Calculated properties

According to r2SCANh, HgWO₄ [C2/c] has a total magnetic moment per atom of 0.00 Bohr magnetons per atom.

At the r2SCAN level, Cu₃Mg₂AsO₆ [R-3c] shows a mean atomic volume of 11.0 Å³/atom.

At the r2SCAN level, GdCo3ZnB [P6/mmm] shows a mean atomic volume of 12.8 Å³/atom.

At the r2SCAN+rVV10 level, BaGdCl₅ [C2/c] shows a shear modulus μ of 18 GPa and a Young's modulus of 49 GPa.

At the r2SCAN (on a learned potential's structures, which DFT didn't relax again where its forces were small, with any size correction from that potential's own relaxations) level, Cu2MgSiSe4 [Pmn21] (ion: Cu, by: vacancy, directions: 1) shows a diffusion barrier of copper vacancies along the easiest route of 0.84 eV.

At the r2SCAN level, InAlSe₂ [I4/mcm] shows a B_0 of 34 GPa.

At the r2SCANh level, jeppeite (K₂Ti₆O₁₃) shows a total magnetic moment per atom of 0.00 Bohr magnetons per atom.

At the r2SCAN+rVV10 level, RuSn₂ [I4/mcm] shows a calculated band gap E_g of 0.00 eV.